DFT results

Q: What does r2SCAN give for CoNi3Si4 (Pm)?
A: The bulk modulus is 190 GPa.

Q: What does r2SCAN+rVV10 give for a (0001)-oriented surface of rhombohedral Rb6Au2Se (R-3m)?
A: The work function is 2.18 eV.

Task: estimate the r2SCAN result for cubic cobalt triphosphide (Im-3).
Answer: density 4.44 g/cm³, energy above competing phases -122 meV/atom, cohesive energy 4.23 eV/atom and states at Fermi level 0.01 per eV per atom
In the lab, it shows a density of 4.41 g/cm³ (skutterudite, 298 K, X-ray density).

Q: What does PBEsol give for a (10-10)-oriented surface of MgZn2-type TiZn2?
A: The surface energy is 1.81 J/m2.